First-principles data

DFT (r2SCAN) run on tetragonal Sn (tin) (I41/amd), tI4 β-Sn-type structure, tension along [001] under uniaxial stress finished: small-strain Young's modulus = 74 GPa
ωB97M-V/SMD//B3LYP-D4 run on aqueous H2O2/HF oxidation of the Si-H bond, with Si(SiH3)2(OH)-H as a cluster model of silicon, 3 more H2O in the explicit shell, preassociated etchant at 1 mol/L, alternative to the lowest route, oxidation via several elementary steps (remark: this method missed its lab check) finished: ΔG‡(25 °C, largest rise from reactants or any earlier minimum) = 118.4 kJ/mol
HSE06-D3(BJ)//r2SCAN+rVV10 with a CCSD(T) cluster correction run on dimer-reconstructed diamond(100)-(2×1) capped with one H per dimer atom, etch step (*C)2(*CH)CH + CF3(g) → (*C)2(*CH)C• + CHF3(g) (CF3• taking H), cell area 1.01 nm² (remark: not checked against measurements) finished: energy of adsorption before reaction (negative = favourable) = -0.12 eV, energy of the separated products relative to the separated reactants = -0.09 eV, energy change on forming the adsorbed products from the separated reactants = -0.33 eV, E_des of the gaseous product = 0.24 eV
hybrid DFT (HSE06) run on rutile GeO2 (P42/mnm), Pt on Ge's site, charge +1, spin 1/2, about D2h symmetry, nucleus: O with 2 Ge at 1.88 to 1.93 Å and 1 Pt at 1.95 Å, 1.95 Å from the atom with the most spin, mean of 4 alike finished: smallest-magnitude principal value of the ¹⁷O hyperfine tensor = 3.45 MHz, intermediate-magnitude principal value of the ¹⁷O hyperfine tensor = 4.18 MHz, ¹⁷O HFC principal value A_ii (greatest in magnitude) = -24.1 MHz, A_iso^core(¹⁷O) = 7.21 MHz
r2SCAN with HSE06 band edges run on ζ-niobium(V) oxide, K at an interstitial site, at the chemical-potential limit giving the lowest formation energy, Δμ(K) = -2.51 eV (elemental reference) (remark: a lower state may be missing; not checked against measurements) finished: E_f(q = +1, E_F = E_VBM) = 0.13 eV, E_form (E_F at midgap) = 2.16 eV
PBEsol on HSE06 geometries run on InP (indium phosphide), O-on-P substitution next to an O-on-P substitution, q = +1, S = 1/2, approximate Cs symmetry (remark: this charge is never the stable one) finished: total net spin on indium atoms = 0.43 electrons, total net spin on oxygen atoms = 0.14 electrons, total net spin on phosphorus atoms = 0.43 electrons
HSE06-D3(BJ)//r2SCAN+rVV10 with a ωB97M-V cluster correction run on H-covered Ge(110) with one adatom bound to each topmost Ge, etch step (*Ge)(*GeH)2Ge(OH) + H2O(g) → (*Ge)(*GeH)Ge(OH)2 + *GeH2 (H2O breaking the Ge-Ge chain bond), cell area 1.36 nm² (remark: not checked against measurements) finished: energy of adsorption before reaction (negative = favourable) = -0.35 eV, reaction energy from separated reactants to product = 0.84 eV
rev-vdW-DF2 run on gaseous Nd(C12H22NO2)3 (C12H22NO2 has SMILES CCC(C=C([O-])C(C)(C)C)=NCCOC), from the P-1 structure with 2 formula units per primitive unit cell finished: lowest harmonic frequency ω_min = 21 1/cm